Simulation summary

interstitial O at the Σ17 (1 -5 5)/(-7 -1 1) asymmetric grain boundary (61.9°) in fluorite CoSi2, stability rank 3 (of 77 sites, from the most stable down) by ML interatomic potential, 0.99 solute atoms per nm² of area; PBEsol (remark: not checked against measurements; may depend on the cell's size); segregation energy with the solute's ground-state site in bulk CoSi2 taken as zero (negative when bound): -1.39 eV
non-crystalline Al2O3 with 7.2 surface OH groups per square nanometer, reaction O-H* + MoO2Cl2 → O-MoO2Cl* + HCl at a full inhibitor layer of CF3C2H4SH (bound by CF3C2H4SH + OH* → C3H4SF3* + H2O; 2.7 per nm²), simulation cell cross-section 1.11 nm²; rev-vdW-DF2//r2SCAN+rVV10 (remark: not checked against measurements; an unconfirmed saddle; one patch of a glass that a learned potential made; the slab has a lower form); ΔE_TS (vs. separated reactants): 0.18 eV; barrier height measured from the adsorbed state: 1.36 eV